Crystal	Space group	Functional	Result
RuRhAs₂	P2₁/m	r2SCAN	logarithmic average phonon frequency ω_log in r2SCAN 10.6 meV; clean-limit London penetration depth (r2SCAN) 73 nm; clean-limit coherence length (r2SCAN) 612 nm; r2SCAN superconducting gap anisotropy on the Fermi surface 122 %; λ⟨ω²⟩ (r2SCAN) 102 meV²
RaBa	Pm3̄m	r2SCAN	logarithmic average phonon frequency ω_log in r2SCAN 4.4 meV; λ⟨ω²⟩ (r2SCAN) 6 meV²
BaCu₂	P6/mmm	r2SCAN	logarithmic average phonon frequency ω_log in r2SCAN 10.3 meV; λ⟨ω²⟩ (r2SCAN) 33 meV²
ZrTcSb	I4/mmm	r2SCAN	logarithmic average phonon frequency ω_log in r2SCAN 16.8 meV; defect-free London length λ_L 69 nm; clean-limit coherence length (r2SCAN) 87 nm; r2SCAN superconducting gap anisotropy on the Fermi surface 51 %; λ⟨ω²⟩ (r2SCAN) 226 meV²